Calculated properties

Calculations on C<sub>2</sub>Ti<sub>3</sub> (R-3m) with r2SCAN yield a ρ<sub>0λ</sub> along c of 22.30 10⁻¹⁶ Ω m².